Within GGA-PBEsol, wurtzite Si₀.₅Ge₀.₅ is found to have an elastic constant C13 of 28.75 GPa, an elastic constant C33 of 191.3 GPa, an elastic constant C44 of 45.14 GPa, a Poisson's ratio (Hill average) of 0.215, a Vickers hardness (empirical estimate) of 8.629 GPa and a longitudinal speed of sound in a polycrystal of 6.314 km/s.